First-principles data

GaN(0001) surface with 3/4 of the topmost Ga atoms terminated by OH and the remaining 1/4 by H2O, N atom (in C6H8N, which has no bond to the surface; bonded to 3 H and C; donating 3 H bonds to O) of reacted aniline (turned into C6H8N (with H from the slab, with no bond to the surface)), coverage 0.95 per nm² by r2SCAN on r2SCAN+rVV10 geometries (remark: the slab has an unscreened polarization field; the surface is metastable, as it has a lower form; other products may be lower) -> Bader charge of N (ground state) -1.33 e, Bader charge of N (with the core hole, counting its charge) -1.31 e, adsorbate's gain of Bader electrons with the core hole (which overstates the charge transfer) 0.17